Computed values

Crystal & Space group & Case & Theory & Result \\
\hline
corundum-type Ta₂Mg₄O₉ & No. 165 & -2% (11-20) biaxial strain & DFT-PBEsol & energy relative to the unstrained cell 8.439 meV/atom; mean in-plane stress, positive in tension -6.203 GPa \\
PAsTe3 & P21/m & - & DFT-PBEsol & calculated band gap 0.00 eV \\
TiZrSi₄ & No. 2 & [100]–[010] shear strain: +1.5% & vdW-DF3-opt2 & density of states within about 0.4 eV of the Fermi level 0.307 states/eV per atom \\
LuGa2Al4P7 & Imm2 & at 2 GPa & DFT-r2SCAN & volume 21.1 Å³/atom \\